CdBeSeTe (space group P3m1), bromine substitutional on tellurium, 1/9 substitution by LDA (remark: doubtful: it includes the strain energy of another functional's geometry) => substitution energy E_sub 0.77 eV
Si2CGe (space group P3m1), nitrogen substitutional on carbon (site 3 of 4), 1/12 substitution by PET-MAD-S 1.6 (machine-learned potential) => substitution energy E_sub -0.08 eV
B2NP (space group P3m1), Si substituting for P, 1 in 9 by PET-MAD-S 1.6 (machine-learned potential) => substitution energy E_sub 2.27 eV
sodium copper titanium selenide (NaCu3TiSe4) (space group P-43m), magnesium substitutional on sodium, 1/4 substitution by GGA-PBE => substitution energy E_sub 1.22 eV
titanium tin selenide (TiSnSe4) (space group P2/m), phosphorus substitutional on selenium (next to 1 Sn and 2 Ti), 1/16 substitution by LDA => substitution energy E_sub 1.31 eV
A15 Nb3Ga, silicon substitutional on gallium, 1/8 substitution by rev-vdW-DF2 (remark: doubtful: it includes the strain energy of another functional's geometry) => substitution energy E_sub -0.57 eV
In2TeSe (space group P63mc), Si substituting for In (next to 1 In and 3 Se), 1 in 16 by r2SCAN+D3(BJ) => substitution energy E_sub 1.98 eV
strontium hafnium antimonide (SrHfSb4) (space group Aem2), scandium substitutional on hafnium, 1/4 substitution by GGA-PBEsol (remark: doubtful: it includes the strain energy of another functional's geometry) => substitution energy E_sub -0.92 eV
magnesium cadmium zinc selenide (MgCd4ZnSe6) (space group Pm), tellurium substitutional on selenium (site 2 of 6), 1/12 substitution by rev-vdW-DF2 (remark: doubtful: it includes the strain energy of another functional's geometry) => substitution energy E_sub 0.55 eV
titanium cobalt nickel silicide (TiCoNiSi3) (space group R3m), molybdenum substitutional on titanium, -1% biaxial strain in the (0001) plane (indexed on the ordered cell), 1 in 4 by LAK (remark: doubtful: it includes the strain energy of another functional's geometry) => substitution energy E_sub 0.41 eV
In2GaAl3N6 (space group P31m), Zn substituting for In, 1 in 6 by GGA-PBEsol (remark: doubtful: it includes the strain energy of another functional's geometry) => substitution energy E_sub 1.01 eV
Li6LaYBi4 (space group P2/m), Sb substituting for Bi (next to 2 La, 7 Li and 1 Y), 1 in 8 by SevenNet-l3i5 (machine-learned potential) => substitution energy E_sub -0.46 eV
LaCuOSe (space group P4/nmm), zirconium substitutional on lanthanum, 1/8 substitution by RPBE (remark: doubtful: it includes the strain energy of another functional's geometry) => substitution energy E_sub 2.41 eV
AgCd2CCl (space group Pm), Ni substituting for Ag, 1 in 6 by vdW-DF2 (remark: doubtful: it includes the strain energy of another functional's geometry) => substitution energy E_sub 0.07 eV
niobium tungsten chromium phosphide (NbW2CrP2) (space group P4mm), titanium substitutional on niobium, 1/4 substitution by PET-OMat-S (machine-learned potential) => substitution energy E_sub -0.37 eV
akimotoite (MgSiO3) (space group R-3), gold substitutional on magnesium, 1/14 substitution by PBE+D3(BJ) (remark: doubtful: it includes the strain energy of another functional's geometry) => substitution energy E_sub 8.66 eV
WMoTe4 (space group P21/m), Sb substituting for W, 1 in 4 by rVV10 => substitution energy E_sub 1.58 eV
Au-Cu-Sn compound AuCu3Sn4 (space group P-3m1), manganese substitutional on copper (next to 1 Au, 1 Cu and 6 Sn), 1/12 substitution by PET-OMat-S (machine-learned potential) => substitution energy E_sub 0.39 eV
InGa3Te2S2 (space group P3m1), As substituting for Te (site 2 of 2), 1 in 8 by PBE+D3(BJ) (remark: doubtful) => substitution energy E_sub 0.90 eV
cubic SrSi2, arsenic substitutional on silicon, 1/16 substitution by r²SCAN => substitution energy E_sub -0.21 eV
copper chromium sulfide (CuCrS2) (space group R3m), tellurium substitutional on sulfur (4-fold site), 1/14 substitution by AM05 (remark: doubtful: it includes the strain energy of another functional's geometry) => substitution energy E_sub 1.54 eV
HfTiO4 (space group I-4m2), Nb substituting for Hf, 1 in 5 by GGA-PBEsol (remark: doubtful) => substitution energy E_sub 2.75 eV
WMo3N4 (space group P-3m1), V substituting for W, 1 in 4 by PET-MAD-S 1.6 (machine-learned potential) => substitution energy E_sub -2.17 eV
MgZn2O3 (space group P3m1), Cu substituting for Zn (site 1 of 2), 1 in 8 by GGA-PBEsol => substitution energy E_sub 2.55 eV
WGeSi (space group P4/nmm), nickel substitutional on silicon, 1/8 substitution by PET-OMat-S (machine-learned potential) => substitution energy E_sub 1.36 eV
Ta2Hf2CN3 (space group P-6m2), tungsten substitutional on hafnium, 1/8 substitution by SCAN (remark: doubtful: it includes the strain energy of another functional's geometry) => substitution energy E_sub 3.80 eV
niobium bismuth antimonide (Nb6BiSb) (space group Pm-3), silicon substitutional on antimony, 1/4 substitution by PET-MAD-S 1.6 (machine-learned potential) => substitution energy E_sub -0.13 eV
SnSiC2 (space group R3m), Pb substituting for Si, 1 in 7 by GGA-PBEsol (remark: doubtful: it includes the strain energy of another functional's geometry) => substitution energy E_sub 2.72 eV
copper oxide (Cu2O) (space group Pn-3m), fluorine substitutional on oxygen, 1/8 substitution by PBEsol+D3(BJ) (remark: doubtful: it includes the strain energy of another functional's geometry) => substitution energy E_sub 1.65 eV
TiHfCN (space group R3m), zirconium substitutional on hafnium, 1/7 substitution by PET-MAD-S 1.6 (machine-learned potential) => substitution energy E_sub 0.17 eV
Ni-Cu-Al compound NiCuAl3 (space group P3m1), iron substitutional on nickel (site 3 of 3), 1/9 substitution by r²SCAN (remark: doubtful) => substitution energy E_sub 1.00 eV
calcium copper phosphide (CaCuP) (space group P63/mmc), germanium substitutional on phosphorus, 1/8 substitution by PET-OMAD-S (machine-learned potential) => substitution energy E_sub 1.50 eV